[DD-PBE0 on HSE06 geometries] alpha-alumina (R-3c, #167), Rh_{Al}, charge +1, spin 1/2, about C1 symmetry, nucleus: Rh with 6 O at 1.94 to 1.98 Å, part of the defect and with the most spin (remark: transition-metal guests' couplings missed their lab check; the orbital term is left out, and may be large): isotropic hyperfine constant a_iso of rhodium-103 = 47.8 MHz, anisotropic ¹⁰³Rh hyperfine constant b (A∥ = a + 2b) = -24.3 MHz